Computed values

[AM05] ZnMoO4 (P2/c), Hg substituting for Zn, 1 in 4 (remark: doubtful: it includes the strain energy of another functional's geometry): energy of substitution = 2.8 eV
[PET-OMAD-S (machine-learned potential)] Hf4AuC2P (P-6m2, No. 187): elastic constant C44 = 80.31 GPa, ν_VRH = 0.295, polycrystalline longitudinal sound velocity = 4.623 km/s, v_t (polycrystal) = 2.492 km/s, Debye temperature from elastic constants = 332.7 K
[MS-PBEl] NbW3 (Fm-3m, No. 225): near-Fermi-level density of states (DOS, window half-width ≈ 0.2 eV) = 0.398 states/eV per atom, average electron speed at the Fermi level = 8.051 10⁵ m/s
[MACE-MPA-0+D3(BJ) (machine-learned potential)] BiSb5Se6Te3 (Cm): frequency of the lowest Γ-point optical mode (negative values denote imaginary frequencies) = 41.32 cm⁻¹
[mBEEF] Ag2GeTe3 (Cc, No. 9) (remark: doubtful: it includes the strain energy of another functional's geometry): enthalpy of formation = -0.1 eV/atom
[DFT (PBEsol)] Ta4WC2N3 (P3m1, No. 156), neutral N_C defect (next to 6 Ta), 40-atom cell: near-Fermi-level density of states (DOS, window half-width ≈ 0.4 eV) = 0.264 states/eV per atom
[HSE06 hybrid DFT] TiNbWAl5 (P4/mmm), Ga substituting for Al (next to 6 Al, 2 Nb, 2 Ti and 2 W), 1 in 20 (remark: doubtful: it includes the strain energy of another functional's geometry): energy of substitution = 0.1 eV
[PBEsol+U] vanadium(II) oxide (P4/nmm, No. 129), (001) slab, 17.9 Å film: work function Φ = 2.7 eV
[r2SCAN+SOC] Pd3Cu3Sn2 (Pmm2, No. 25), neutral Cu_Pd defect (site 2 of 2), 32-atom cell: near-Fermi-level density of states (DOS, window half-width ≈ 0.4 eV) = 0.341 states/eV per atom
[HSE06 hybrid DFT] Zr3Pt4Sb4 (I-42m, No. 121), neutral Zr_Sb defect (4-fold site), 33-atom cell, from the pure elements (remark: doubtful: it includes the strain energy of another functional's geometry): defect formation energy = 2.1 eV
[HSE06 hybrid DFT] In5Te2SeS2 (R-3m, No. 166), (11-20) slab, 8.3 Å film (remark: doubtful: it includes the strain energy of another functional's geometry): surface energy σ = 0.2 J/m²
[optB88-vdW] HfNiGa (P-62m): near-Fermi-level density of states (DOS, window half-width ≈ 0.4 eV) = 0.413 states/eV per atom
[N12] Cu5ZnO8 (F-43m, No. 216), neutral Zn_Cu defect (4-fold site), 28-atom cell, from the pure elements (remark: doubtful: it includes the strain energy of another functional's geometry): defect formation energy = -1.9 eV
[DFT (PBEsol)] cubic BaFeO3: near-Fermi-level density of states (DOS, window half-width ≈ 0.4 eV) = 0.246 states/eV per atom, degree of spin polarisation around E_F = -26.47 %, maximum local spin moment = 2.755 μB
[DFT (PBEsol)] LiBaAlF6 (P312, No. 149): bulk modulus K = 58 GPa
[PET-MAD-S 1.6 (machine-learned potential)] gallium orthotantalate (Pna2_1, No. 33), (010) slab, 9.3 Å film: surface energy σ = 1.8 J/m²